Simulation summary

| Formula | Symmetry | Case | Method | Remark | Result |
|---|---|---|---|---|---|
| GeSiO4 | P2, no. 3 | - | DFT (PBE) | - | calculated lowest direct bandgap 4.177 eV |
| SrCaAl2O6 | P4/mmm, no. 123 | uniaxial strain ∥ [001]: +0.75% | DFT (PBE) | - | a-axis lattice constant 5.360 Å; unit cell dimension c 3.818 Å; mass density 4.204 g/cm3; average nearest-neighbour interatomic distance 2.054 Å; shortest O–neighbor distance in the first coordination shell 1.895 Å; distance from O to its farthest first-shell neighbor 1.909 Å |
| Sn2SSe | Pmn21 | - | rev-vdW-DF2 | - | formation energy -0.53 eV/atom |
| SmRh2InBi | I4mm, no. 107 | - | PET-OMat-S (machine-learned potential) | - | formation energy -0.36 eV/atom |
| HfSn3O8 | P2/m, no. 10 | (001) biaxial strain, ε = +1.2% | DFT (PBE) | - | m_h* (harmonic average over directions) 1.867 m₀; ΔE vs. the undeformed cell 2.810 meV/atom; avg. in-plane stress (+ = tension) 2.962 GPa |
| PbNiCl4 | C2/m, no. 12 | (100) biaxial strain, ε = -1.5% | rev-vdW-DF2 | - | a-axis lattice constant 11.51 Å; b-axis lattice constant 3.680 Å; unit cell dimension c 6.934 Å; mass density 4.753 g/cm3; average nearest-neighbour interatomic distance 2.494 Å; shortest Ni–neighbor distance in the first coordination shell 2.406 Å |
| 2H-AlP | - | - | PBEsol+D3 | - | mean atomic volume 20.5 Å³/atom |
| InGaO2 | P4mm, no. 99 | - | rev-vdW-DF2 | - | mass density 5.518 g/cm3; average nearest-neighbour interatomic distance 2.044 Å; a-axis lattice constant 3.720 Å; unit cell dimension c 4.710 Å; mean distance between the indium site and the 4 closest atoms 2.300 Å |
| Gd2SiWO8 | I-4 | at 2 GPa | DFT (PBEsol) | - | largest atomic spin magnetic moment 6.787 μ_B |
| FeTaO4 | F222, no. 22 | uniaxial strain ∥ [100]: +1.6% | mBJ | - | net spin moment 0.00 Bohr magnetons per atom |
| TaNbRu6 | P4/mmm | -1.5% biaxial strain in the (100) plane | DFT (PBEsol) | - | unit cell dimension c 7.563 Å; mass density 12.96 g/cm3; average nearest-neighbour interatomic distance 2.681 Å; shortest Ru–neighbor distance in the first coordination shell 2.680 Å; distance from Ru to its farthest first-shell neighbor 2.731 Å; lattice strain Δd/d_0 of the (100) planes 1.626 % |
| SrCaRu2O6 | P4/mmm, no. 123 | under an applied pressure of 8 GPa | r2SCAN meta-GGA | doubtful | N(E) within ~0.2 eV of E_F 0.202 states/eV per atom; largest atomic spin magnetic moment 1.061 μ_B |